DFT results

According to PBEsol, at the ground state's structure, Ca2P2Se6 in R-3 has an estimated E_C − E_5d(Ce³⁺) of 0.68 eV. According to PBEsol ΔSCF estimate, yttrium oxide bromide in P4/nmm has an estimated E_C − E_5d(Ce³⁺) of 0.64 eV. According to PBEsol, at the ground state's structure, the potassium strontium yttrium fluoride KSrYF6 in P-6 has an estimated E_C − E_5d(Ce³⁺) of 0.27 eV.